First-principles data

formula; case; functional; remark; log10 of the rate constant of molecular desorption in s⁻¹ (250 °C); log10 of the rate constant of molecular desorption in s⁻¹ (350 °C); log10 of the rate constant of molecular desorption in s⁻¹ (450 °C)
methylated a-SiO2 (SiOCH model) with 2.8 Si-CH3 and 1.4 OH per nm²; "H2 adsorbed on a full inhibitor layer of hexamethyldisilazane (bound by SiMe3(NHSiMe3) + H* → SiC3H9* + SiC3H11N; 0.7 per nm²), 1.45 nm² cell"; transition-state theory on rev-vdW-DF2//r²SCAN+rVV10; "r2SCAN+rVV10 missed its lab check on layers' densities and losses; one patch of a glass that a learned potential made; the slab may have a lower form"; 13.0; 13.0; 12.9